When Zn on Si's site next to interstitial H in diamond cubic Si (space group Fd-3m) (charge -1) is calculated with r²SCAN (remark: such values missed their lab check; one k-point can split like atoms by about 0.3 eV; the frozen core may make Si's shifts 10 to 20% too large), the initial-state shift in Si 2p core-electron binding energy (ΔCEBE) from its perfect-crystal value, for a single atom 2.3 Å from the defect center is -0.20 eV, the initial-state shift in Si 2p core-electron binding energy (ΔCEBE) from its perfect-crystal value, for a single atom 2.4 Å from the defect center is -0.92 eV, the ΔEB(Si 2p) relative to the perfect crystal (initial state, mean of 2 atoms 2.7 Å from the defect centre) is -0.97 eV, the ΔEB(Si 2p) relative to the perfect crystal (initial state, mean of 2 atoms 3.6 Å from the defect centre) is -0.25 eV, the mean Si 2p BE shift vs. defect-free bulk in the initial-state approximation (2 atoms 3.7 Å from the defect centre, lower-valued of 2 groups at this distance) is -0.35 eV and the Si 2p BE(defective) − BE(pristine), initial state only, single atom, higher-valued of 2 kinds of site at 3.7 Å from the defect centre is -0.13 eV.